crystal, space group, case, theory, remark, surface energy σ [J/m2], experimental value
Ca3NAs, Pnma, "(001) surface, 6.6 Å film", PBEsol+D3, doubtful: it includes the strain energy of another functional's geometry, 1.2, -
L12 In3Sc(111) surface, -, film thickness 12.9 Å, PW91, doubtful: it includes the strain energy of another functional's geometry, 0.5, -
Rh2LaAs2(100) surface, "P4/nmm, No. 129", film thickness 8.7 Å, r2SCAN, doubtful: it includes the strain energy of another functional's geometry, 1.0, -
B2Te5, I4/m, "(100) surface, 4.0 Å film", PBE+D3(BJ), doubtful: it includes the strain energy of another functional's geometry, 0.5, -
Hf2N2O, I4/mmm, "(101) surface, 7.4 Å film", PBEsol, -, 1.1, -
Pd4S(100) surface, "P-42_1c, No. 114", film thickness 5.1 Å, PET-MAD-S 1.6 (machine-learned potential), -, 1.0, -
Ti3CN2(10-10) surface, "P-3m1, No. 164", film thickness 10.5 Å, MACE-MPA-0 (machine-learned potential), -, 3.2, -
pyrite-type PdAs2(001) surface, -, film thickness 11.9 Å, PBE, doubtful: it includes the strain energy of another functional's geometry, 0.9, -
CaMgO4, P21/c, "(001) surface, 7.7 Å film", LDA, doubtful: it includes the strain energy of another functional's geometry, 0.9, -
α-SrSi2(001) surface, -, film thickness 8.2 Å, PBE+D3(BJ), doubtful: it includes the strain energy of another functional's geometry, 1.2, -
zinc-blende AlAs, F-43m, "(110) surface, 10.1 Å film", PET-OMAD-S (machine-learned potential), -, 0.8, -
WAs2(100) surface, "C2/m, No. 12", film thickness 4.0 Å, PET-OMat-S (machine-learned potential), -, 1.1, -
ordered Ge0.5Si0.5O2(010) surface, "Pc, No. 7", film thickness 5.1 Å, PBE+D3, -, 0.8, -
ordered Cd0.5Zn0.5Te(11-20) surface, "R3m, No. 160", film thickness 4.4 Å, SevenNet-l3i5+D3(BJ) (machine-learned potential), -, 0.3, -
brookite TiO2, Pbca, "(010) surface, 4.6 Å film", PBE+U, doubtful: it includes the strain energy of another functional's geometry, 1.0, "TiO2 (brookite, Pbca): mean surface energy = 1 J/m² (calorimetry)"
PdNiGeSi, P21/m, "(010) surface, 3.4 Å film", PET-OMat-S (machine-learned potential), -, 1.2, -
Ga3Fe(001) surface, "P4_2/mnm, No. 136", film thickness 13.1 Å, PBE, doubtful, 1.8, -
AlCuCo(110) surface, "I4mm, No. 107", film thickness 8.0 Å, PET-OMat-S (machine-learned potential), -, 1.7, -
CoSc3C4(100) surface, "Immm, No. 71", film thickness 6.8 Å, r2SCAN, -, 2.3, -
BiBaNa(10-10) surface, "P-62m, No. 189", film thickness 7.4 Å, PBEsol, -, 0.6, -
Mo6C5(110) surface, "C2/m, No. 12", film thickness 13.2 Å, PET-OMAD-S (machine-learned potential), -, 2.1, -
Mo3NbTa(11-20) surface, "R3m, No. 160", film thickness 6.8 Å, PBE, -, 2.8, -
L12 Fe3Pt, Pm-3m, "(111) surface, 8.5 Å film", MACE-MPA-0 (machine-learned potential), -, 1.8, -
Pt2S2SeTe(010) surface, "Cm, No. 8", film thickness 7.5 Å, PBEsol, doubtful: it includes the strain energy of another functional's geometry, 1.1, -
Ta2O5(010) surface, "Pmmn, No. 59", film thickness 19.5 Å, revTPSS, doubtful: it includes the strain energy of another functional's geometry, 0.7, -
cubic GaSb(110) surface, -, film thickness 8.8 Å, PET-OMat-S (machine-learned potential), -, 0.4, -
FeCoNi2, Pmm2, "(110) surface, 6.1 Å film", MEAM (force field), -, 1.8, -
211 MAX phase Zr2CAl(10-10) surface, -, film thickness 8.5 Å, PET-OMAD-S (machine-learned potential), -, 2.1, -
InGaNAs, P3m1, "(11-20) surface, 5.6 Å film", LDA, doubtful: it includes the strain energy of another functional's geometry, 0.8, -
Ni2CoSi6(100) surface, "Immm, No. 71", film thickness 5.7 Å, r2SCAN, doubtful: it includes the strain energy of another functional's geometry, 1.7, -
PdPtSi2(010) surface, "Pmc2_1, No. 26", film thickness 18.0 Å, r²SCAN+SOC, -, 2.1, -
CuNiCo(110) surface, "I4mm, No. 107", film thickness 5.3 Å, EAM (force field), -, 1.8, -